Crystal; Case; Theory; Remark; Result
the aqueous cleavage of the Si-O bond of Si(OH)3-OB(OH)3⁻ (a cluster model of borosilicate glass) by H2PO4⁻; 3 further explicit waters, etchant at 1 mol/L, associative path; PBE0-D3(BJ)/SMD//B3LYP-D4; "this method missed its lab check; continuum solvation is poor at so high a charge"; "Gibbs energy of the reactant complex relative to the separated reactants (25 °C) -12.1 kJ/mol; Gibbs energy of the first transition state relative to the separated reactants (Si-O forms and H transfer, 25 °C) 43.2 kJ/mol; Gibbs energy of the intermediate relative to the separated reactants (adduct, 25 °C) 31.8 kJ/mol; Gibbs energy of the second transition state relative to the separated reactants (Si-O breaks, 25 °C) 35.2 kJ/mol; Gibbs energy of the product complex relative to the separated reactants (25 °C) 0.9 kJ/mol"
Cu(111) with one top-layer Cu atom replaced by Co; -; rev-vdW-DF2; this method missed its lab check on pure metals; substitution energy (Co taken from ferromagnetic solid Co, Cu returned to solid Cu) 0.96 eV